Simulation summary

formula  case  theory  remark  initial-state Al 2p binding-energy shift from the perfect crystal (mean over 3 atoms 1.9 Å from the defect's centre) [eV]  initial-state Al 2p binding-energy shift from the perfect crystal (one atom 2.0 Å from the defect's centre) [eV]  initial-state Al 2p binding-energy shift from the perfect crystal (one atom 3.1 Å from the defect's centre) [eV]
AlN  nitrogen vacancy, charge state +1  r²SCAN  such values missed their lab check, which had only other elements  1.10  1.10  0.46